Bi₂Sb₂Te₃Se₃, 2D form by CHGNet 0.3.0 (machine-learned potential) → mixing energy relative to isostructural BiSbTe₃ and BiSbSe₃ sheets -15.88 meV per atom